First-principles data

We ran r2SCAN on Co_Si at the (131) twin boundary in C54 TiSi2 (in place of one silicon atom 1.0 Å off the boundary plane, one impurity atom per 0.73 nm², indexed with a < b < c) (remark: not checked against measurements) and found that its segregation energy from a substitutional site in bulk TiSi2 (negative if bound) is -0.70 eV.